DFT results

With MACE-MPA-0 (machine-learned potential), we obtain for CsAuI2Cl in I4/mmm (remark: doubtful: the cell and its end members may not have kept one structure) an alloy formation enthalpy from the I4/mmm parent compounds CsAuCl3 and CsAuI3 of 1.642 meV/atom.